{"compound": "φ-In2Ag", "system": "neutral indium antisite on the silver site (In_Ag), 24-atom simulation cell", "method": "PBE", "N(E) within ~0.4 eV of EF [states/eV per atom]": 0.411}
{"compound": "hexagonal YNiAl intermetallic", "space_group": "P-62m", "method": "r2SCAN", "N(E) within ~0.4 eV of EF [states/eV per atom]": 0.685}
{"compound": "tetragonal Hf4CN2", "space_group": "I-4m2", "system": "zirconium substitutional on hafnium (Zr_Hf) (4-fold site), 1-in-20 replacement", "method": "PBE", "N(E) within ~0.4 eV of EF [states/eV per atom]": 0.494}
{"compound": "orthorhombic RuCuAl12 intermetallic", "space_group": "Amm2", "method": "r²SCAN+D3(BJ)-ATM", "N(E) within ~0.4 eV of EF [states/eV per atom]": 0.388}
{"compound": "Zr4As5P3", "space_group": "Pm", "system": "Sb substituting for As (site 3 of 5), 20% Sb", "method": "PBEsol", "N(E) within ~0.4 eV of EF [states/eV per atom]": 0.199}
{"compound": "Fe2PtNi", "space_group": "Cmmm", "method": "LDA", "N(E) within ~0.4 eV of EF [states/eV per atom]": 0.830, "spin polarization ratio near the Fermi energy [%]": -44.89, "maximum spin magnetic moment on a single atom [μB]": 2.738}
{"compound": "triclinic TiMoAl6 intermetallic", "space_group": "P-1", "method": "revTPSS", "N(E) within ~0.4 eV of EF [states/eV per atom]": 0.309}
{"compound": "BaSrNb2O6", "space_group": "P4/mmm", "system": "neutral H interstitial, 30-atom cell", "method": "r2SCAN", "N(E) within ~0.4 eV of EF [states/eV per atom]": 0.245}
{"compound": "orthorhombic zirconium titanium silicide ZrTiSi4", "space_group": "Amm2", "method": "r²SCAN+SOC", "N(E) within ~0.4 eV of EF [states/eV per atom]": 0.252}
{"compound": "rhombohedral tantalum niobium carbide Ta4NbC5", "space_group": "R-3m", "method": "LDA", "N(E) within ~0.4 eV of EF [states/eV per atom]": 0.338}
{"compound": "tetragonal hafnium titanium carbide HfTiC2", "space_group": "P4/mmm", "system": "vanadium substitutional on titanium, 1-in-8 replacement", "method": "rev-vdW-DF2", "N(E) within ~0.4 eV of EF [states/eV per atom]": 0.186}
{"compound": "monoclinic Ni3RuPt2 intermetallic", "space_group": "C2/m", "system": "copper substitutional on nickel (Cu_Ni) (site 1 of 2), 8.33% Cu-doped", "method": "PBEsol", "N(E) within ~0.4 eV of EF [states/eV per atom]": 1.487, "spin polarization ratio near the Fermi energy [%]": -13.11, "total spin magnetic moment of the cell [μB]": 5.274, "maximum spin magnetic moment on a single atom [μB]": 0.481}